{"formula": "Al (aluminium)", "sg": "Fm3̄m, #225", "case": "randomly distributed W_Al substitutional defects, concentration of 2.9 per 100 host sites", "xc": "PBEsol", "rms displacement u_rms of atoms from their lattice sites [Å]": 0.06, "largest principal strain against the perfect crystal at equal volume, in any cell, uncertain by up to 2 points [%]": 0.5}